compound	case	method	shortest bond from adsorbate Cl to surface Zr [Å]	shortest bond from adsorbate Zr to surface N [Å]	largest change in Zr-Cl bond length on adsorption [Å]
ZrCl₄/ZrN(100) adsorption system with a bare substrate	not dissociated, surface concentration 0.73E14 cm-2	r2SCAN+rVV10	2.63	2.15	0.212